First-principles data

| Crystal | Symmetry | Method | Result |
|---|---|---|---|
| GdKO2 | R-3m | DFT (r2SCAN) | energy of formation -2.66 eV/atom |
| SrCa2SnO | P4/mmm | DFT-LDA | highest zone-centre vibration of the computed cell 396.3 cm⁻¹ |